Simulation summary

DFT-PBE run on argutite (germanium dioxide), point defect Cl_O, substitution level 1/16 finished: lattice parameter a = 4.630 angstrom, c lattice constant = 2.976 angstrom, mean dopant–neighbour distance over the 3 closest atoms = 2.310 angstrom, relative variation of the volume per atom = 8.622 %
DFT-PBEsol run on Cd2Zn2S3Se (space group #156), neutral point defect Vac_Cd (next to 1 S and 3 Se), 32 atoms/cell finished: average outward relaxation of the first-neighbor shell around the defect = -0.289 angstrom, largest displacement magnitude among host-lattice atoms = 0.348 angstrom